Simulation summary

In the lab, SiS2 (Ibam) shows a formation enthalpy of -250.6 kJ/mol (298 K).
Q: What does r²SCAN give for SiS2 (space group Fdd2)?
A: The formation energy is -0.75 eV per atom.

Task: estimate the r²SCAN result for Sc3Al8Ge (space group Cmmm, orthorhombic) (no spin).
Answer: density 3.43 g/cm³, cohesive energy 4.17 eV/atom and states at Fermi level 0.349 per eV per atom